At the SevenNet-l3i5 (machine-learned potential) level, Au5 Pd1 (Cmmm, No. 65) shows a formation energy from the elements of -0.1 eV per atom.
At the DFT (LDA) level, fluorite CaF$_2$ (initial structure: fluorite) shows a formation energy from the elements of -4.2 eV per atom. Experimentally, it has a formation enthalpy of -1228 kJ/mol (fluorite, 298.15 K).
At the PET-OMat-S (machine-learned potential) level, Ca2Sn4SeS5 (Cmmm) shows a formation energy from the elements of -1.0 eV per atom.
At the DFT-PBEsol level, N1 O1 Zr3 (R$\bar{3}$, No. 148) shows a formation energy from the elements of -1.9 eV per atom.